Computed values

According to r²SCAN+D3(BJ), a neutral V$_\text{S}$ center in ZrSSe (P2/m, no. 10) (simulation box of 24 atoms) (remark: doubtful: the moment doesn't fit the electron count, so bands are partly filled on this k-mesh) has a total spin magnetic moment of the cell of 1.776 μB and a max. atomic spin moment m$_s$ of 0.199 μB.
According to PBEsol, a (110)-oriented surface of Sc$_4$Te$_4$Se (C2/m, no. 12) (film 15.1 angstroms in thickness) has a DOS near E$_F$ (about ±0.2 eV) of 0.508 states/eV per atom.
According to TASK, VAu (P21/m) has a DOS near E$_F$ (about ±0.2 eV) of 0.718 states/eV per atom and an average band velocity magnitude at E$_F$ of 3.471 10⁵ m/s.
At the SOGGA level, the (11-20) surface of HfTi2C2 (R-3m) (9.4 Å film) shows a DOS near E$_F$ (about ±0.2 eV) of 0.755 states/eV per atom.
According to HSE06, an Al$_\text{Ni}$ center in Zr$_2$Ni$_2$Ag (P4/mbm, no. 127) (substituted fraction x = 1/12) (remark: doubtful: it includes the strain energy of another functional's geometry) has an energy of substitution of 0.37 eV.
According to r²SCAN+rVV10, a (100)-oriented surface of Ti$_2$CuH$_2$ (I4/mmm, no. 139) (film 4.7 angstroms in thickness) has a DOS near E$_F$ (about ±0.2 eV) of 0.763 states/eV per atom.
At the r2SCAN level, a (010)-oriented surface of WIrO$_4$ (Cmmm, no. 65) (film 10.0 angstroms in thickness) shows an electron work function of 4.60 eV.
At the r²SCAN+rVV10 level, W4Se2STe5 (Cm) shows a m$_h$* (harmonic average over directions) of 1.365 m_0 and a ΔH$_{mix}$ relative to W$_4$Se$_3$Te$_5$ (Cm) and W$_4$S$_3$Te$_5$ (Cm) of 1.645 meV per atom.
At the r²SCAN+rVV10 level, a (001)-oriented surface of Ba$_4$InO (I4$_1$/a, no. 88) (film 18.0 angstroms in thickness) shows a surface energy of 0.43 J/m².
According to WC, a (100) film of Y8Ag2Ga (about 8 Å thick (on the ordered crystal's own axes), with Cu for the outermost Ag) has a DOS near E$_F$ (about ±0.2 eV) of 1.090 states/eV per atom.
At the r²SCAN+D3(BJ) level, a P$_\text{Se}$ center (site 2 of 2) in ZrSe$_2$ (P6$_3$/mmc, no. 194) (substituted fraction x = 1/24) shows a lattice constant a of 3.757 angstrom, a length of lattice vector c of 24.99 angstrom, an average distance from the dopant site to its 3 nearest neighbors of 2.511 angstrom and a change in average atomic volume of 0.593 %.
According to r2SCAN, the (010) surface of CaMgF4 (C2/c) (10.8 Å film) has an E$_{vac}$ − E$_{VBM}$ of 9.44 eV.